Compound, Symmetry, Case, experiment, Functional, Remark, Result
Ga2GeSiO7, Cm, -, -, DFT-PBE, -, mean atomic volume 11 Å3/atom
In6NP2As3, P3m1, "Ge substitutional on As (site 3 of 3), 16.7% Ge", -, vdW-DF-cx, -, theoretical HOMO-LUMO gap 0.000 eV
Li3Bi, P63/mmc, "(0001) face, 12.7 Å film", bulk Li3Bi (Fm-3m): band gap = 0.7 eV (thermal gap), DFT-HSE06, -, theoretical band-gap energy 1.2 eV
Mo2VReS8, Pmm2, -, -, rev-vdW-DF2, -, "near-Fermi-level density of states (DOS, window half-width ≈ 0.4 eV) 0.428 states/eV per atom"
rock-salt TiC, -, "(001) face, 8.7 Å film", TiC (Fm-3m): mean surface energy = 1.19 J/m² (polycrystal), DFT (LDA), doubtful: it includes the strain energy of another functional's geometry, surface energy 2.2 J/m2
Ge4SSe3, Pmc21, "sheet, 1 layer", -, HSE06@PBE, -, electron affinity 3.1 eV
CdInAlO4, R3m, "neutral Cd monovacancy, 28-atom cell, from the pure elements", -, AM05, doubtful: it includes the strain energy of another functional's geometry, energy of formation 5.0 eV
phi-AgIn2, I4/mcm, "(101) surface, 10.8 Å film", -, DFT-PBEsol, -, average nearest-neighbor distance 2.854 Å; slab thickness d between the centres of the outermost atoms 9.552 Å; min. internuclear distance 2.815 Å
Si3Ge3N8, C2, -, -, DFT (LDA), doubtful, m_h* (harmonic average over directions) 1.392 m₀
Ga3Al5P4Sb4, R3m, "neutral Ga vacancy (site 2 of 3), 48-atom cell", -, DFT-PBE, doubtful, cell spin magnetic moment 0.452 μB; highest spin moment of any atom 0.053 μB
ZrSnSe4, C2/m, "sheet, 4 layers", -, PBE+D3(BJ), -, workfunction 5.8 eV
Ti5Nb, P6/mmm, "neutral antisite Nb on the Ti sublattice (14-fold site), 36-atom cell, Ti-rich", -, DFT-r2SCAN, -, energy of formation 0.2 eV